Crystal  Symmetry  Case  Method  net spin within the atom's Voronoi cell [electrons]
diamond cubic Si  Fd-3m  interstitial Ti, charge +2, spin 1, about C3v symmetry, nucleus: Si with 4 Si at 2.35 to 2.42 Å and 1 Ti at 2.81 Å, 2.81 Å from the atom with the most spin, mean of 3 alike  r²SCAN on HSE06 geometries  0.094